First-principles data

## Nb2C in P-3m1, (10-10) surface, 8.1 Å film
DFT-LDA results
remark: doubtful: it includes the strain energy of another functional's geometry
specific surface energy: 3.42 J/m²

## InPd2Sr(10-10) surface in P6_3/mmc, film thickness 11.9 Å
HISS results
N(E) within ~0.2 eV of E_F: 0.382 states/eV per atom

## Ag2Sn3Se8 in C2/m
r2SCAN meta-GGA results
V/N: 26.2 Å³/atom

## O5SrTi2 in C2, neutral point defect Va_Ti (site 1 of 3), 48 atoms per supercell
HSE06 hybrid DFT results
calculated largest E_g near the Fermi energy: 2.847 eV
calculated E_LUMO − E_HOMO: 2.847 eV
net μ_spin per cell: 2 μ_B
maximum site-projected spin moment: 0.643 μ_B

## HfMoNb2 in P4/mmm, vanadium at the Nb position, sublattice concentration 1/16
r²SCAN+rVV10 results
N(E) within ~0.4 eV of E_F: 1.117 states/eV per atom

## FeMoV2(110) surface in Fm-3m, film thickness 4.1 Å
HISS+SOC results
electron work function: 4.58 eV

## AgInS2 in R3m, neutral point defect Va_In, 28-atom cell, μ_i = μ_i(pure element)
DFT-LDA results
remark: doubtful: it includes the strain energy of another functional's geometry
formation enthalpy: 3.68 eV

## CoH6LiNa2 in Fm-3m
GGA-PBEsol results
bulk modulus B_0: 44 GPa

## CN4Na4Si in C2/m
AM05 results
remark: doubtful
reciprocal of the direction-averaged inverse hole effective mass: 2.303 mₑ

## CrITe2 in C2/m, 2D sheet, 1 ML
rVV10 results
reciprocal of the direction-averaged inverse hole effective mass: 8.748 mₑ
maximum site-projected spin moment: 3.074 μ_B

## AuSnSrZn2 in I4mm
r2SCAN meta-GGA results
ΔE_f: -0.49 eV/atom

## Co8Cr in I4/mmm, point defect Ni_Co (next to 11 Co and 1 Cr), sublattice concentration 1/24
r2SCAN meta-GGA results
remark: doubtful: the cells may be in different spin or electronic states, so their differences needn't come from the stated change
cell parameter a: 7.493 Å
unit-cell parameter c: 3.523 Å
average distance from the impurity site to the 12 nearest atoms: 2.493 Å
volumetric strain based on volume per atom: -1.575 %

## Ag2CaSe2 in P-3m1
r2SCAN meta-GGA results
ΔE_f: -0.99 eV/atom

## ordered In0.5Ga0.5Sb in R3m, neutral point defect Sb_Ga (site 1 of 2), 32 atoms per supercell
r2SCAN meta-GGA results
average nearest-neighbor outward relaxation at the defect site: 0.215 Å
maximum host-atom displacement: 0.266 Å

## C11b PdTi2, point defect Mn_Pd, sublattice concentration 1/9
MACE-MPA-0 (machine-learned potential) results
ΔE_sub: 1.34 eV

## Mg3Pb4Se7 in C2/m, neutral point defect H_i, 42-atom cell, μ_i = μ_i(pure element)
r²SCAN+SOC results
remark: doubtful: it includes the strain energy of another functional's geometry
formation enthalpy: 1.74 eV